formula, symmetry, system, functional, net Bader charge of iron [e], "Fe site moment, m(Fe) [μB]", trace of the relaxation volume tensor [Å3], minimum Fe-Ti distance [Å], minimum Fe-Si distance [Å]
Ti3SiC2, P63/mmc, Fe on Si's site, r2SCAN, -0.55, 2.65, 2.8, 2.73, 2.82